DFT results

Q: What does HSE06 hybrid DFT give for Cs$_{2}$KLa$_{3}$Se$_{3}$Te$_{3}$ (P1) (remark: doubtful: it includes the strain energy of another functional's geometry)?
A: The Cs$_{2}$KLa$_{3}$Te$_{6}$–Cs$_{2}$KLa$_{3}$Se$_{6}$ mixing energy (C2/m endmembers as reference) is 7.283 meV per atom.